When an In atom (bonded to 6 O at 2.01 to 2.57 Å) in amorphous In-Ga-Zn-O (In:Ga:Zn = 2:2:1) (pristine, quenched model 7) is calculated with DFT (r2SCAN) (remark: such values missed their lab check, which had only other elements; a learned potential made the glass), the ¹¹⁵In NMR quadrupolar coupling parameter C_Q is -378 MHz and the quadrupolar asymmetry is 0.52.

We ran r2SCAN+rVV10 on rescaled rev-vdW-DF2 geometries on substitutional Ge on one Si site 5.6 Å below the Si-terminated ZrSi₂(021) surface (axes c < a < b) (remark: the same calculation in rev-vdW-DF2 missed its lab check on pure metals) and found that its substitution energy E_sub (Ge on the Si site, elemental solid reference states) is 0.12 eV.

We ran transition-state theory on optB88-vdW//r2SCAN+rVV10 on the reaction O-H* + HfI4 → O-HfI3* + HI at a full inhibitor layer of bis(dimethylamino)dimethylsilane (bound by SiMe2(NMe2)2 + H* → SiC4H12N* + C2H7N; 2.1 per nm²) on OH-terminated amorphous SiO₂ (4.1 OH nm⁻²) (1.45 nm² slab cell, gas phase at 10 Pa) (remark: not checked against measurements; one patch of a glass that a learned potential made; the slab has a lower form; with estimated vibrations) and found that its Arrhenius activation energy for reaction from the adsorbed state (250 °C) is 0.52 eV, its log10 k_fwd (k_fwd in s⁻¹, adsorbed reactant) at 250 °C is 8.1, its base-10 logarithm of the reverse rate coefficient in s⁻¹ at 250 °C is 10.3 and its base-10 logarithm of the reactive sticking coefficient, 250 °C is -4.7.

When the vapor-phase oxidative addition (OA) step Ru(CO)₃ + Si₂H₆ → Ru(SiH₃)₂(CO)₃ is calculated with ωB97M-V//ωB97X-D3(BJ) (remark: this method missed its lab check on transition metals' reaction enthalpies), the ΔH of reaction at 298 K is -211.9 kJ mol⁻¹, the molar Gibbs energy change on reaction at 100 °C and a pressure of 1 bar is -150.4 kJ mol⁻¹, the molar Gibbs energy change on reaction at 200 °C and a pressure of 1 bar is -133.3 kJ mol⁻¹, the molar Gibbs energy change on reaction at 300 °C and a pressure of 1 bar is -116.2 kJ mol⁻¹ and the molar Gibbs energy change on reaction at 400 °C and a pressure of 1 bar is -99.3 kJ mol⁻¹.

When In on Sn's site in rutile SnO2 (P42/mnm) (charge -1, no free-carrier scattering, averaged over directions) is calculated with HSE06 (partly with r2SCAN force constants) + T-matrix and Boltzmann transport (remark: the same calculation in r2SCAN missed its lab check on dopants that give free carriers; the defect's scattering is probably a little low), the 300 K lattice thermal conductivity at a defect density of 1E17 cm-3 is 47.7 W/(m·K), the lattice thermal conductivity κL (300 K, 1e18 defects/cm³) is 47.7 W/(m·K), the phonon thermal conductivity at 300 K and a defect density of 1 × 10¹⁹ cm⁻³ is 47.4 W/(m·K), the κL at 300 K with 1 × 10²⁰ defects/cm³ is 44.8 W/(m·K) and the κ_lat(300 K) at a defect concentration of 1×10²¹ cm⁻³ is 33.1 W/(m·K).

When MgZn2-type Ru₂Sc ((101̄1) surface orientation, in-plane transport direction orthogonal to [1̄21̄0], no grain boundaries, purely diffuse surface scattering) is calculated with r2SCAN + a Boltzmann size-effect model (remark: not checked against measurements; its bulk resistivity comes from a calculation that missed its lab check), the electrical resistivity at T = 295 K for a square cross-section interconnect line with 5 nm width is 66.6 μΩ-cm, the electrical resistivity at T = 295 K for a square cross-section interconnect line with 10 nm width is 58.6 μΩ-cm and the electrical resistivity at T = 295 K for a square cross-section interconnect line with 20 nm width is 54.7 μΩ-cm.

When the reaction SiI* + H* → HI* + Si* on Si-terminated TiSi(210) (axes b < c < a) is calculated with optB88-vdW//rev-vdW-DF2 (remark: not checked against measurements), the reaction energy for separately adsorbed reactants and products is 0.94 eV.

We ran transition-state theory on rev-vdW-DF2//r2SCAN+rVV10 (no better than guessing on published processes) on the initial uptake of AsH3 with no inhibitor on Si(110), with one H on each top Si atom versus amorphous SiO2 with 4.1 OH per nm² (partial pressure of the precursor: 10 Pa) (remark: this method missed its lab check on sticking probabilities; first steps on ideal surfaces, not a film's selectivity; one patch of a glass that a learned potential made; the limits are for a further step that takes 1 s or no time; the slab has a lower form; this approach missed its lab check on selectivity) and found that its lower limit of log10 of the uptake rate on H-terminated Si(110) over that on SiO2 (400 °C) is 0.4, its lower limit of log10 of the uptake rate on H-terminated Si(110) over that on SiO2 (500 °C) is 0.4, its lower limit of log10 of the uptake rate on H-terminated Si(110) over that on SiO2 (600 °C) is 0.4, its upper limit of log10 of the uptake rate on H-terminated Si(110) over that on SiO2 (400 °C) is 3.2, its upper limit of log10 of the uptake rate on H-terminated Si(110) over that on SiO2 (500 °C) is 2.8 and its upper limit of log10 of the uptake rate on H-terminated Si(110) over that on SiO2 (600 °C) is 2.5.

We ran r2SCAN+rVV10//rev-vdW-DF2 on the dissociation step *Co(PF₂)(PF₃) → *Co(PF₃) + *PF₂ on the (110) facet of CoAl terminated by both Al and Co (remark: the same calculation in rev-vdW-DF2 missed its lab check; the energy of spin polarization is rev-vdW-DF2's; may be too high, as its change with spin is borrowed; an earlier saddle may be higher; the slab's lower magnetic state isn't used) and found that its barrier height from the adsorbed reactant to the transition state is 0.78 eV.

We ran r2SCAN+rVV10 on a shorted capacitor of tetragonal (P4mm) BaTiO3 (001) between Ir(001) electrodes (16 cation planes thick, ending in TiO2 below and BaO above, fcc Ir strained to fit the film, abrupt single-domain model, polarized toward the top interface, planes counted from the interface that the polarization points away from) (remark: not checked against measurements) and found that its cation–anion polar displacement along the film normal in cation plane 1 is 0.06 Å, its cation–anion polar displacement along the film normal in cation plane 2 is 0.18 Å, its cation–anion polar displacement along the film normal in cation plane 3 is 0.16 Å, its cation–anion polar displacement along the film normal in cation plane 4 is 0.16 Å, its cation–anion polar displacement along the film normal in cation plane 5 is 0.16 Å and its cation–anion polar displacement along the film normal in cation plane 6 is 0.15 Å.

We ran optB88-vdW//r2SCAN+rVV10 on the reaction HfCl4 → HfCl3* + Cl* at a full inhibitor layer of trimethoxy(propyl)silane (bound by Si(nPr)(OMe)3 + H* → SiC5H13O2* + CH4O; 2.5 per nm²) on OH-terminated amorphous HfO₂ (6.7 OH nm⁻²) (surface cell area 1.19 nm²) (remark: not checked against measurements; in the adsorbed product the ligand only bridges to the surface; one patch of a glass that a learned potential made) and found that its reaction energy before product desorption, relative to the separated reactants is -1.36 eV.

We ran RPBE//rev-vdW-DF2 on the decomposition step of surface-bound cyclic CH(O)CH₂CH₂CHCHCH₂CH₂CH to cyclic CCH₂CH₂CH(O)CHCH₂CH₂CH plus adsorbed H on Ru(0001) (remark: not checked against measurements) and found that its reaction energy for separately adsorbed reactants and products is -0.37 eV.